Computed values

r2SCAN with a full core hole predicts that an O atom (of a hydroxyl; neighbours Ga at 2.02 Å (which has 5 O), In at 2.06 Å (5 O); H at 0.981 Å; 0.98 Å from the defect) at interstitial H (charge +1; as a hydroxyl; nearest metals Ga at 2.5 Å, Ga at 2.6 Å, Zn at 2.6 Å, In at 2.7 Å and Ga at 2.9 Å) in amorphous InGaZnO4 with a low mass density of 5.24 g cm⁻³ (remark: such values missed their lab check; a learned potential made the glass) has a change in oxygen K-edge X-ray absorption onset energy from that of the same atom without the defect of 2.02 eV and a defect-induced shift of the same atom's O K-edge absorption centroid of 1.06 eV.